Within HSE06, stannite InMn2CuSe4 (+1% uniaxial strain along [110]) is found to have a mean ε_trans of -0.341 %.
Within PBEsol, ordered Sn0.5Ge0.5Pb2 in Cm, #8 (-2% uniaxial strain along [010]) is found to have a near-Fermi-level density of states (DOS, window half-width ≈ 0.2 eV) of 0.222 states/eV per atom, an energy relative to the unstrained structure of 1.459 meV/atom and a σ (uniaxial, tension positive) of -0.656 GPa.
TaCs2Br6 in P-3m1, #164 was studied in PBEsol+SOC, where its theoretical band gap Eg equals 0.00 eV.
Within vdW-DF-cx, SbCl5 in P21/c, #14 is found to have a directionally averaged hole effective mass (harmonic mean) of 2.334 m_e.
Within PBEsol, ZrCaSiGeO7 in P1, #1 (-2.4% biaxial strain in the (001) plane) is found to have a cell volume per atom of 12.6 Å³/atom.
BaSrPb4O6 in Amm2 was studied in SevenNet-l3i5 (machine-learned potential), where its Hill-averaged shear modulus GH equals 11.92 GPa, its VRH Young's modulus equals 32.06 GPa, its Hill-averaged Poisson ratio equals 0.345, its polycrystalline longitudinal sound velocity equals 2.664 km s⁻¹, its transverse elastic wave velocity in the polycrystal equals 1.295 km s⁻¹ and its Debye temperature derived from elastic moduli equals 153.7 K.
LaCsGe2O6 in P4/mmm, #123 was studied in SevenNet-0 (machine-learned potential), where its bulk modulus B equals 143 GPa.
Within PBEsol, Sn2MgSe3 in C2/c, #15 is found to have a cell volume per atom of 24.6 Å³/atom.
Al2Cu2PtIrHf2 in P-4m2, #115 was studied in LAK, where its near-Fermi-level density of states (DOS, window half-width ≈ 0.2 eV) equals 0.456 states/eV per atom.
Sn3CdMg2O6 in Cm, #8 was studied in PBEsol, where its effective mass of electrons equals 0.29 m_e.
Within r2SCAN, a sheet of Sb2Te3 is found to have a cell length a of 4.270 angstrom, a b-axis lattice constant of 10.73 angstrom, an average distance from each atom to its closest neighbor of 2.907 angstrom and a separation of the outermost nuclei along the surface normal of 6.539 angstrom.
Within MACE-MPA-0 (machine-learned potential), YLa3Mg2O8 in Amm2, #38 is found to have a min. optical phonon freq. at Γ (imag. as negative) of -173.7 1/cm.